First-principles data

According to r2SCAN+SOC, Sn2V5Hf (space group P-4m2) has a DOS within ~0.2 eV of E_F of 1.167 states/eV per atom.
According to DFT-HSE06, CuAg2Fe (space group P4/mmm) has a DOS within ~0.2 eV of E_F of 0.316 states/eV per atom, a spin polarization near E_F of -23.09 % and a largest local magnetic moment (spin contribution) of 3.437 Bohr magnetons.
According to r2SCAN+D3(BJ), 1T-TaS2 (space group P-3m1) has a DOS within ~0.2 eV of E_F of 0.511 states/eV per atom and an average electron speed at the Fermi level of 5.250 10⁵ m/s.
At the LAK level, Sr2AlO4 (space group I4/mmm) (remark: doubtful: the average over energy may be far from the value at the Fermi level itself, and can even change the other way) shows a DOS within ~0.2 eV of E_F of 1.013 states/eV per atom.
According to DFT-HSE06, PdRhTa2 (space group P4/mmm) has a DOS within ~0.2 eV of E_F of 0.590 states/eV per atom, an average electron speed at the Fermi level of 6.389 10⁵ m/s, a G_H of 87.62 GPa, a Young's modulus E in the Hill approximation of 234.1 GPa, a stiffness matrix element C11 of 412.5 GPa and a stiffness matrix element C12 of 152.1 GPa.
At the rev-vdW-DF2 level, Ga3ZnZr2 (space group R-3m) shows a DOS within ~0.2 eV of E_F of 0.528 states/eV per atom.
According to DFT-HSE06, Co2ZrCa (space group P4/mmm) (remark: doubtful) has a DOS within ~0.2 eV of E_F of 0.625 states/eV per atom.
According to SCAN, PtAuZn (space group I4mm) has a DOS within ~0.2 eV of E_F of 0.288 states/eV per atom and an average electron speed at the Fermi level of 9.738 10⁵ m/s.
At the DFT-r2SCAN level, Pd2LaMgLi (space group I-4m2) shows a DOS within ~0.2 eV of E_F of 0.462 states/eV per atom.
According to DFT-r2SCAN, Au2RhBa (space group R-3m) has a DOS within ~0.2 eV of E_F of 0.587 states/eV per atom, an average electron speed at the Fermi level of 4.923 10⁵ m/s, an orientationally averaged unscreened plasma frequency of 4.070 eV, an ab-plane unscreened plasma frequency of 4.748 eV, a free-carrier plasma energy in the c direction of 2.149 eV and a ⟨ρλ⟩ (orientational average) of 15.68 10⁻¹⁶ Ω m².
According to rSCAN, TiBe5 (space group P6/mmm) has a DOS within ~0.2 eV of E_F of 0.300 states/eV per atom.
At the HISS+SOC level, LaPtNiGa (space group R3m) shows a DOS within ~0.2 eV of E_F of 0.466 states/eV per atom and an average electron speed at the Fermi level of 5.425 10⁵ m/s.
At the AM05 level, LaN (space group P63/mmc) (at the lattice parameters of YN) shows a DOS within ~0.2 eV of E_F of 0.272 states/eV per atom and an average electron speed at the Fermi level of 3.883 10⁵ m/s.
At the MS-PBEl level, Ag3Zr2 (space group P4/nmm) shows a DOS within ~0.2 eV of E_F of 0.599 states/eV per atom.
According to LAK, MoPAs (space group Cmc21) has a DOS within ~0.2 eV of E_F of 0.152 states/eV per atom.
At the rMS-RPBEl level, InFe2B2 (space group Cmmm) (remark: not the ground state) shows a DOS within ~0.2 eV of E_F of 0.287 states/eV per atom, a spin polarization near E_F of 7.12 % and a largest local magnetic moment (spin contribution) of 1.425 Bohr magnetons.